First-principles data

Crystal  Space group  Theory  Remark  Average electron effective mass [mₑ]
tetragonal NaAg₃Br₃I  P4/mmm  SG4  -  0.19
Zn2GeTe4  I-4  HSEsol  -  0.35
monoclinic Cs₂GeSeTe  P2₁/m  DFT (PBEsol)  -  0.30
Rb3La3S3Te2Se  Cm  r²SCAN+SOC  doubtful  0.68
monoclinic Pb₃S₂Se  C2/c  LDA (VWN)  doubtful: the gap is so narrow that the bands may be inverted  0.12
tetragonal In₂Ga₃AlP₆  P4̄m2  hybrid DFT (HSE06)  -  0.37
rhombohedral Ca₂LaTaO₆  R3̄  AM05  -  0.84
rhombohedral RbIBr₂  R3̄m  DFT (PBEsol)  -  0.72